Formula; Symmetry; System; Method; Remark; Result
hydroxylated monoclinic ZrO2(-111), with 4.5 bridging OH per nm²; -; "band of the bend of OH bonded to Hf and two Zr (the higher in wavenumber of 2 such; one mode per cell) at the reacting site before the step O-H* + O-HfCl3* → (O)2HfCl2* + HCl (earlier: HfCl4 binds at O-H and loses Cl as HCl), 1.3 nm² cell"; DFT-PBEsol; not checked against measurements; infrared intensity per cell for polarization perpendicular to the surface 37 km/mol
amorphous SiO2 with 4.1 OH/nm²; -; "band of the symmetric Si-C stretch of CH3 bonded to Si (mixed with the symmetric Si-O stretch of O bonded to two Si; motion of the slab's own bonds; one mode per cell) at the reacting site after the step O-H* + SiMe3(OEt) → O-SiMe3* + EtOH, 1.5 nm² surface cell"; DFT-PBEsol; "not checked against measurements; one small patch, and a learned potential made the glass; the product may have lower forms; less sure, as it couples to atoms that were held"; infrared intensity per cell for polarization perpendicular to the surface 5.2 km/mol
pristine Ge(100) in the p(2×2) buckled-dimer reconstruction after an uptake of 6.3 Br atoms nm⁻²; -; recoil ejection of Br from the surface, outermost Br coordinated to 1 Ge of the surface, one run after a 3.941 eV kick straight out along the normal, lateral cell area 1.28 nm², 0 K; r2SCAN molecular dynamics; -; "ΔPE at 17.28 fs 0.73 eV; ΔPE at 38.39 fs 1.64 eV; ΔPE at 64.73 fs 2.40 eV; ΔPE at 98.61 fs 2.90 eV; ΔPE at 134.61 fs 3.02 eV"
Ti3SiC2; P63/mmc; interstitial Cd; RPBE on r2SCAN geometries; "not checked against measurements; it pushes an atom of Si off its site"; Cd defect formation energy (reference: elemental bulk Cd) 2.40 eV
bare Ru(0001); -; "band of the bend of OH bonded to three Ru (mixed with the antisymmetric Ru-O stretch of OH bonded to three Ru; 2 modes per cell) at the reacting site after the step H2O → OH* + H* (H2O dissociates at a bond to H), 1.0 nm² cell"; DFT-PBEsol; "not checked against measurements; the product may have lower forms"; infrared intensity per cell for polarization perpendicular to the surface 0.0 km/mol
decomposition of AlH(CH3)2* to Al(CH3)2* + H* over Al/Ni-terminated NiAl(110) in the presence of coadsorbed CH3 (5.3 nm⁻²); -; supercell area of 0.94 nm²; optB88-vdW//rev-vdW-DF2; this method puts whole depositions too far uphill; ΔE_r (each adsorbed species calculated separately) 0.00 eV
free-standing WSi2N4 monolayer with an H adatom; -; -; hybrid DFT (HSE06); such values missed their lab check; "transition level (-/+) above E_v 1.14 eV; transition level (-/+) below E_c 1.50 eV; ε(+1/-1) vs. vacuum -4.34 eV"
baddeleyite-type HfO2; -; scandium-lithium pair (Sc_Hf–Li_i), charge +1, spin 1/2, about C1 symmetry, nucleus: Hf with 7 O at 2.04 to 2.21 Å, 2.21 Å from the atom with the most spin; hybrid DFT (HSE06); the isotropic part lacks core polarization; "principal component of A(¹⁷⁷Hf) with the smallest absolute value -12.5 MHz; ¹⁷⁷Hf principal hyperfine coupling constant (middle by magnitude) -13.3 MHz; ¹⁷⁷Hf A-tensor eigenvalue of largest magnitude -14.6 MHz"
surface-bound HCN on aluminum-terminated Ni2Al3(10-11); -; -; rev-vdW-DF2; this method missed its lab check; "ΔE_ads (negative for stable adsorption) -2.47 eV; formation energy taking CH4(g), NH3(g) and H2(g) as reference states 0.74 eV"
Se-doped cubic BN (F-43m) with 3.12% of the N sites substituted (2.7×10²¹ cm⁻³); -; neutral dopants on a regular lattice, r2SCAN cell of the dopant-free crystal, SOC off; TASK on r2SCAN geometries; the same calculation in HSE06 missed its lab check; "calculated band-gap change ΔE_g for jellium electron doping of the pure host to the same carrier concentration -0.060 eV; optical effective mass of the undoped host with the same number of electrons added in a jellium background 0.418 m0; bare free-carrier plasmon energy of the impurity-free host with the same number of added electrons in jellium 2.96 eV"
β-Si3N4(0001) with 6.0 NH2 and 6.0 NH per nm²; -; band of the bend of NH bonded to two Si (2 modes per cell) at the reacting site before the step N-H* + B2H6 → N-B2H5* + H2, 1.5 nm² cell; DFT-PBEsol; such values missed their lab check in r2SCAN+rVV10; intensity-weighted band centre (harmonic) 1183 cm-1
4H-SiC; P63mc; S on C's site next to interstitial N, 4H polytype, charge 0, spin 1/2, on the hexagonal site of C, about C1 symmetry, nucleus: S with 1 N at 1.59 Å and 3 Si at 2.07 to 2.37 Å, part of the defect, 2.14 Å from the atom with the most spin; r2SCAN on HSE06 geometries; this charge is never the stable one; "e²Qq/h of ³³S -32.2 MHz; atomic spin population (Voronoi partitioning) 0.022 electrons"
ferroelectric o-phase (Pca21) HfO2 (111) layer between two grounded Re (0001) contacts; -; 6 cation layers thick, hcp Re strained to match the film, abrupt interfaces, single domain, polarization relative to cubic fluorite; LDA on r2SCAN+rVV10 geometries; not checked against measurements; out-of-plane electric field E_film (negative if opposed to the polarization P) 1.2 MV/cm
hexagonal La2O3; -; substitutional nitrogen impurity at the oxygen site, total spin moment of 1 μB in the 0 charge state and 0 μB in the -1 charge state; DD-r2SCAN; such values missed their lab check; full width at half maximum of the emission band at 0 K for electron capture at charge 0 0.44 eV
amorphous In-Ga-Zn-O (In:Ga:Zn = 5:1:3); -; "Zn atom (bonded to 5 O; 3.78 Å from the defect) at interstitial H (charge -1; as H on metal; nearest metals Zn at 1.7 Å, In at 1.9 Å, Zn at 2.6 Å, In at 3.2 Å and In at 3.3 Å)"; DFT (r2SCAN); "such values missed their lab check; a learned potential made the glass; usually not the lowest form at this charge; includes a lasting rearrangement of the glass"; "zinc-67 quadrupolar coupling C_Q -7.4 MHz; η_Q 0.62"
CuI···SiH2Cl2 precursor complex on the gas-phase silylation pathway to Cu(SiHCl2) + HI; -; spin singlet; r2SCAN-D4//ωB97X-D3(BJ); not checked against measurements; 298 K enthalpy referenced to the isolated reactants -95.5 kJ mol⁻¹
amorphous InGaZnO4; -; reaction In-O + HBr → In-Br + H-O of one molecule with one In-O bond, at one 2.08 Å bond picked as typical, with the attacked In bonded to 6 O, and the leaving O to 2 Ga and 2 In at angles of 104°, 122° and 131° to the bond; rev-vdW-DF2 on r2SCAN+rVV10 geometries; "the same calculation in r2SCAN+rVV10 missed its lab check on reaction energies; a learned potential made the glass; other bonds change too; the search is unsure in glasses with a metal; the molecule falls apart with no barrier; the attacked bond doesn't fully break"; reaction energy relative to the gas-phase molecule and the pristine glass (negative = exothermic) 1.68 eV
Al diffusion along the Σ13 (320)[001] symmetric tilt grain boundary in fcc Cu; -; -; DFT-PBEsol; the same calculation in r2SCAN missed its lab check; solute segregation energy from the preferred site in bulk copper (negative for binding) -0.24 eV
RuTi; Pm-3m; silver diffusion by exchange with a vacancy, substituting for Ru, as a complex with a vacant Ru site; DFT (r2SCAN); -; "QTAIM (Bader) net atomic charge of Ag at the saddle point -1.06 e; μ(Ag) at the transition state 0 μ_B; V_rel (saddle point) 5.7 Å3; shortest Ag–Ti separation in the transition-state geometry 2.69 Å; shortest Ag–Ru separation in the transition-state geometry 3.04 Å"
reaction MoCp2Cl2* → MoCpCl2* + (Cp)* on Mo(110) precovered with 1.7 (Cp) per nm²; -; supercell area of 1.75 nm²; optB88-vdW//rev-vdW-DF2; "the same calculation in rev-vdW-DF2 missed its lab check on clean surfaces' barriers; an adsorbed state may be short-lived; the path may rise further; only an estimate, as no saddle converged"; activation energy from the adsorbed reactant 0.59 eV
TiAl3; I4/mmm; substitutional cadmium impurity at the titanium site; PBEsol on r2SCAN geometries; not checked against measurements; Cd impurity formation energy, referenced to bulk Cd and bulk Ti 2.65 eV
NbN; P-6m2; germanium diffusion by exchange with a vacancy, N-substitutional, in a pair with V_N, rich limits at Δμ_i = 0 or zero vacancy formation energy, whichever is reached first, without other compounds; RPBE on r2SCAN geometries; "the same calculation in r2SCAN missed its lab check; a structure wasn't relaxed in its final electronic state; diffusion in real samples may be far faster"; "activation energy for diffusion including vacancy formation in the niobium-rich limit 4.99 eV; activation energy for diffusion including vacancy formation in the nitrogen-rich limit 6.90 eV"
Ni_4 cluster on 1L-MoTe2; -; adsorption only, no surface reaction; DFT-PBEsol; "the same calculation in r2SCAN+rVV10 missed its lab check; an atom lies within the surface; rests on an intact structure that is metastable against reacting with the surface; the flat form isn't level"; energy change on going from the flat-lying to the heaped or upright form 1.12 eV
gaseous ZrH2Cl2; -; name: dichlorodihydridozirconium; G0W0@ωB97X-D3(BJ)//ωB97X-D3(BJ); not checked against measurements; "E_B of occupied level 1 (numbered from the HOMO, degenerate levels grouped) 11.3 eV; E_B of occupied level 2 (numbered from the HOMO, degenerate levels grouped) 11.6 eV; E_B of occupied level 3 (numbered from the HOMO, degenerate levels grouped) 12.4 eV; E_B of occupied level 4 (numbered from the HOMO, degenerate levels grouped) 12.7 eV; E_B of occupied level 5 (numbered from the HOMO, degenerate levels grouped) 12.9 eV; E_B of occupied level 6 (numbered from the HOMO, degenerate levels grouped) 13.4 eV"
chlorinated α-Al2O3(0001), with 5.1 terminal Cl and 5.1 bridging OH per nm²; -; reaction O-H* + WF6 → O-WF5* + HF (first ligand exchange), 1.37 nm² cell; r2SCAN+rVV10; -; calculated thin-slab band gap with surface states for the starting surface 5.96 eV
clean (0001) surface of cobalt; -; "surface Co atom (bonded to 9 Co, and to C and Co of the adsorbate; level with the adsorbate-free surface's top heavy atom; one of 2 alike) beside intact adsorbed CoCp(CO)2, at a coverage of 1.19/nm²"; PBEsol ΔSCF on r2SCAN+rVV10 geometries; "its lab check passed, but had no case like this; its calibration, in a metal, may not carry over; about the mean of a spin-split line"; BE(Co 2p3/2) relative to the Fermi edge with single-line experimental calibration 778.29 eV
gas-phase dissociative ionization e⁻ + SiMe3(OtBu) → SiMe3 + OtBu⁺ (rearranged) + 2 e⁻; -; -; CCSD(T)//ωB97X-D3(BJ); not checked against measurements; thermochemical onset at 0 K 11.08 eV
rutile SnO2; -; indium-hydrogen pair (In_Sn–H_i), charge +1, spin 1/2, about C1 symmetry, nucleus: In with 6 O at 2.06 to 2.31 Å, part of the defect, 2.3 Å from the atom with the most spin; PBEsol on HSE06 geometries; -; "¹¹⁵In nuclear quadrupole coupling constant 193 MHz; atomic spin population (Voronoi partitioning) -0.004 electrons"
dimer-reconstructed Si(100)-(2×1) surface with each dimer atom capped by one Cl; -; etch step (*Si)2(*SiCl)SiCl + Br(g) → Si-Br-Si, with the radical bridging the two atoms whose bond has parted (Br• breaking the Si-Si dimer bond), 1.18 nm² supercell; r2SCAN+rVV10; "other bonds change too; the saddle covers only part of the step; without the halogen atom's spin-orbit coupling"; ΔZPE of the transition state relative to the separated reactants 0.00 eV
gas-phase protolysis Ru(CH2CHCH2)2(cod) + N2H4 → Ru(CH2CHCH2)(NH2NH)(cod) + CH3CHCH2; -; cod: 1,5-cyclooctadiene; ωB97M-V//ωB97X-D3(BJ); this method missed its lab check on transition metals' reaction enthalpies; "Δ_rH(298 K) 17.4 kJ mol⁻¹; reaction free energy ΔG at 100 °C and 1 bar 8.2 kJ mol⁻¹; reaction free energy ΔG at 200 °C and 1 bar 5.9 kJ mol⁻¹; reaction free energy ΔG at 300 °C and 1 bar 3.7 kJ mol⁻¹; reaction free energy ΔG at 400 °C and 1 bar 1.5 kJ mol⁻¹"
reactant complex (RC) for the insertion reaction SiH2I2 + SiHCl → SiH2ISiHClI in the gas phase; -; spin singlet; r2SCAN-D4//ωB97X-D3(BJ); not checked against measurements; 298 K enthalpy referenced to the isolated reactants -41.2 kJ mol⁻¹
Si3N4 on the polar faces of Al0.25Ga0.75N; -; "Al atom (bonded to 4 N at 1.80 to 2.00 Å; 1.8 Å from the defect's centre; 1.3 Å into the Al0.25Ga0.75N from the interface at the N face (000-1) of Al0.25Ga0.75N) at an N dangling bond (backed by two Al and one Ga) (charge -1; 0.9 Å into the Al0.25Ga0.75N from the interface at the N face (000-1) of Al0.25Ga0.75N) in a stack"; r2SCAN ΔSCF on HSE06 geometries; "atoms' shifts narrowly missed their lab check; one small model of the interface; the frozen core made Al's shifts 12% off in test molecules"; Al 2p XPS chemical shift relative to the average binding energy inside defect-free Al0.25Ga0.75N -0.40 eV